DFT results

compound; space group; system; theory; remark; ΔEf [eV/atom]; observed
Ga2In2SSe3; -; two-dimensional structure; PBE+D3(BJ); doubtful: it includes the strain energy of another functional's geometry; -0.47; -
Zn5MgTe6; R3; -; GGA-PBE; doubtful: it includes the strain energy of another functional's geometry; -0.52; -
NbAlLu4O10; Cc; -; r²SCAN+D3(BJ); doubtful: it includes the strain energy of another functional's geometry; -3.51; -
Pd2RuMn; Pmmm; -; PET-OMat-S (machine-learned potential); not the ground state; 0.07; -
NaBiHf2O6; Fm-3m; -; SevenNet-l3i5 (machine-learned potential); -; -2.53; -
3R-WS2; R3m; -; AM05; doubtful: it includes the strain energy of another functional's geometry; -0.97; WS2 (P63/mmc): formation enthalpy -62 kcal/mol (298 K)
VRb2O3; Cmce; -; PBE+U; -; -2.23; -
NbBiO4; Cmmm; -; GGA-PBE; -; -2.01; -